ordered Mg₀.₅Hg₀.₅O [R-3m, no. 166]; PBEsol+D3(BJ); electron band mass 0.43 mₑ
CrVNb₄C₂N₄ [Cm, no. 8], -1.5% biaxial strain parallel to (100); r²SCAN+SOC; V/N 10.0 Å^3/atom
RbAuSeTe2 [C2/c]; r²SCANh; calculated VBM–CBM gap 1.30 eV
AlAgZr₂ [P4/mmm, no. 123], +1.5% [110] uniaxial strain; AM05 (remark: doubtful: the average over energy may be far from the value at the Fermi level itself, and can even change the other way); DOS near EF (about ±0.2 eV) 0.794 states/eV per atom
AlLaSe₂ [P2₁, no. 4]; PBE0; B0 56 GPa
RbVOBr3Cl [P1]; r²SCAN+rVV10 (remark: without LO-TO splitting); highest Γ-point phonon frequency 1024 cm-1
NaInSeTe [I212121]; MN12-SX; calculated VBM–CBM gap 1.97 eV
CuKCl₂ [I-42d, no. 122], +1.5% biaxial strain parallel to (001); CHGNet 0.3.0 (machine-learned potential); E_strain 1.467 meV per atom; average of the two in-plane principal stresses (tension taken as positive) 0.600 GPa